DFT results

PBEsol on HSE06 geometries run on Si2N2O in Cmc21, Al on Si's site next to F on O's site, charge -1, spin 1/2, about C1 symmetry, nucleus: F with 1 Al at 1.84 Å and 1 Si at 1.93 Å, part of the defect, 1.93 Å from the atom with the most spin (remark: this charge is never the stable one) finished: ∫(ρ↑ − ρ↓) dV over the atom's Voronoi cell = 0.154 electrons
rev-vdW-DF2 run on CH3CH(CH2)CH3 adsorbed on Al-terminated D023-ZrAl3(110) (remark: this method missed its lab check) finished: energy of formation from CH4(g) and H2(g) = 2.01 eV
r2SCAN ΔSCF run on amorphous indium gallium zinc oxide with an atomic ratio of In:Ga:Zn = 2:1:2, Zn atom (neighbours O at 1.93, 1.94 and 1.97 Å; H at 1.63 Å; nearest metal Zn at 3.06 Å; 1.63 Å from the defect) at interstitial H (charge -1; as H on metal; nearest metals Zn at 1.6 Å, In at 1.9 Å, Ga at 3.4 Å, Zn at 3.5 Å and Zn at 3.5 Å) (remark: not checked against measurements; a learned potential made the glass; usually not the lowest form at this charge; without the cell's charged background, about 0.2 eV higher per unit of positive charge) finished: zinc 2p core-level binding energy minus its mean value in the film without defects = 0.27 eV
DFT-PBEsol run on magnesium atom replacing aluminum at the Σ3 [1-10](111) symmetric tilt grain boundary in IrAl of CsCl type, one solute per 0.62 nm² of boundary area (remark: not checked against measurements; the fracture surfaces are metastable) finished: change in Griffith work of interfacial separation per solute atom (Rice-Wang, negative if embrittling), solute at the energetically preferred site on either fracture surface = 0.10 eV
DD-r2SCAN run on alpha-GaN, interstitial F atom neighboring an In-on-Ga substitution, lowest formation energy configuration for each q (remark: not checked against measurements) finished: relaxation volume for q = -1, E_F at the VBM = 14.8 Å3, ΔV_rel (q = -1, E_F = E_C) = 8.8 Å3, strain derivative of the defect formation energy, dE_f/dε, for biaxial tension in the (001) plane, q = -1, E_F at the VBM = -278 meV/%, dE_f/dε for uniaxial stress ∥ [100] (ε > 0 in tension, q = -1, E_F = E_VBM, min. over orientations) = -101 meV/%, maximum strain derivative of the defect formation energy over orientations, uniaxial tension along [100], charge state -1, Fermi level at the VBM = -90 meV/%
optB86b-vdW on r2SCAN geometries run on HfB2 in P6/mmm, Na migration by the vacancy mechanism, on Hf's site, paired with a vacancy of Hf (remark: the same calculation in r2SCAN missed its lab check; may not be converged with the cell's size) finished: Q at fixed vacancy concentration = 5.90 eV
DFT-r2SCAN run on amorphous In-Ga oxide (In:Ga = 1:2), O atom (bonded to 1 In and 2 Ga; 3.00 Å from the defect) at interstitial H (charge +1; as a hydroxyl; nearest metals Ga at 2.3 Å, Ga at 2.4 Å, In at 2.5 Å, Ga at 3.0 Å and In at 3.0 Å) (remark: not checked against measurements; a learned potential made the glass; without the cell's charged background, about 0.2 eV higher per unit of positive charge; with the core hole its sign may differ) finished: initial-state ΔBE(O 1s) vs. the O mean in the defect-free film = 0.25 eV, initial-state O 1s core-level binding energy shift relative to the same atom in the defect-free structure = -0.19 eV
rev-vdW-DF2 run on Si2H6 adsorbed on Si-terminated CoSi2(111) precovered with 1.3 iPr-amd per nm², 1.49 nm² cell, iPr-amd: N,N'-diisopropylacetamidinate finished: length of the longest Si-H bond within the adsorbed species = 1.50 Å, Si–Si bond length in the adsorbate = 2.35 Å